According to r²SCAN molecular dynamics, one impact of a neutral 5 eV O atom on bare monoclinic HfO2(-111) (incident along the normal, aimed at a point 0.1 Å from the highest Hf atom, on a line that passes 1.69 Å from O at the top and 0.10 Å from Hf 0.9 Å below the top, slab at 0 K, depths below the host's highest atom, negative above it) (remark: the total energy wasn't well conserved; one trajectory, not a mean) has a gain in potential energy (at 1.2 fs) of -0.05 eV, a gain in potential energy (at 9.2 fs) of -0.16 eV, a gain in potential energy (at 17.1 fs) of -0.47 eV, a gain in potential energy (at 24.7 fs) of -0.93 eV, a gain in potential energy (at 34.5 fs) of 3.96 eV and a gain in potential energy (at 45.4 fs) of -1.26 eV.